Simulation summary

## Be3ZnO3Se (Pm), +0.75% uniaxial strain along [100]
PBEsol results
remark: doubtful: the gap is so narrow that the bands may be inverted
mh* (harmonic average over directions): 0.411 m0